potassium gold thorium selenide (KAuThSe3) (space group Cmcm, no. 63) | r2SCAN+rVV10 | mean net atomic charge of K from Bader analysis 0.83 e | mean net atomic charge of Au from Bader analysis -0.23 e | mean net atomic charge of Th from Bader analysis 2.22 e | mean net atomic charge of Se from Bader analysis -0.94 e
Sr10(AsO4)6S (space group P-3) | r²SCAN | mean net atomic charge of Sr from Bader analysis 1.66 e | mean net atomic charge of As from Bader analysis 2.78 e | mean net atomic charge of O from Bader analysis -1.33 e | mean net atomic charge of S from Bader analysis -1.52 e
calcium lanthanum palladium boride (CaLaPd8B2) (space group P6/mmm, no. 191) | r²SCAN | mean net atomic charge of Ca from Bader analysis 1.45 e | mean net atomic charge of La from Bader analysis 1.66 e | mean net atomic charge of Pd from Bader analysis -0.41 e | mean net atomic charge of B from Bader analysis 0.10 e
intermetallic Ba2Sr2Cu (space group P4/mmm, no. 123) | r²SCAN | mean net atomic charge of Ba from Bader analysis 0.46 e | mean net atomic charge of Sr from Bader analysis 0.60 e | mean net atomic charge of Cu from Bader analysis -2.11 e